DFT results

amorphous In73Sn27 oxide
functional: r²SCAN+rVV10
remark: a learned potential made the glass; this method failed its lab check; its conductivities tend to be low
Allen-Feldman thermal conductivity at 100 K: 0.442 W/(m K)
Allen-Feldman thermal conductivity at 150 K: 0.581 W/(m K)
Allen-Feldman thermal conductivity at 200 K: 0.678 W/(m K)
Allen-Feldman thermal conductivity at 250 K: 0.744 W/(m K)
Allen-Feldman thermal conductivity at 400 K: 0.846 W/(m K)
Allen-Feldman thermal conductivity at 500 K: 0.876 W/(m K)

a-(SiO2)0.667(Al2O3)0.167(P2O5)0.167
functional: r²SCAN+rVV10
remark: a learned potential made the glass; this method failed its lab check; its conductivities tend to be low
Allen-Feldman thermal conductivity at 600 K: 1.04 W/(m K)

a-(In2O3)0.25(SnO2)0.362(GeO2)0.237(ZnO)0.15
functional: r²SCAN+rVV10
remark: a learned potential made the glass; this method failed its lab check; its conductivities tend to be low
Allen-Feldman thermal conductivity at 600 K: 0.833 W/(m K)

a-Si54C46 (at.%, density 2.253 g/cm³)
functional: r²SCAN+rVV10
remark: a learned potential made the glass; this method failed its lab check; its conductivities tend to be low
Allen-Feldman thermal conductivity at 600 K: 1.04 W/(m K)

amorphous Ge24Sb8S50Te18
functional: r²SCAN+rVV10
remark: a learned potential made the glass; this method failed its lab check; its conductivities tend to be low
Allen-Feldman thermal conductivity at 600 K: 0.172 W/(m K)

amorphous Al51Si20Y15La14 oxide
functional: r²SCAN+rVV10
remark: a learned potential made the glass; this method failed its lab check; its conductivities tend to be low
Allen-Feldman thermal conductivity at 600 K: 1.08 W/(m K)

amorphous Al61Mg31Si8 oxide
functional: r²SCAN+rVV10
remark: a learned potential made the glass; this method failed its lab check; its conductivities tend to be low
Allen-Feldman thermal conductivity at 100 K: 0.585 W/(m K)
Allen-Feldman thermal conductivity at 150 K: 0.907 W/(m K)
Allen-Feldman thermal conductivity at 200 K: 1.14 W/(m K)
Allen-Feldman thermal conductivity at 250 K: 1.31 W/(m K)
Allen-Feldman thermal conductivity at 400 K: 1.59 W/(m K)
Allen-Feldman thermal conductivity at 500 K: 1.68 W/(m K)

a-Ge30Si30Se40 (at.%)
functional: r²SCAN+rVV10
remark: a learned potential made the glass; this method failed its lab check; its conductivities tend to be low
Allen-Feldman thermal conductivity at 100 K: 0.180 W/(m K)
Allen-Feldman thermal conductivity at 150 K: 0.198 W/(m K)
Allen-Feldman thermal conductivity at 200 K: 0.207 W/(m K)
Allen-Feldman thermal conductivity at 250 K: 0.211 W/(m K)
Allen-Feldman thermal conductivity at 400 K: 0.217 W/(m K)
Allen-Feldman thermal conductivity at 500 K: 0.218 W/(m K)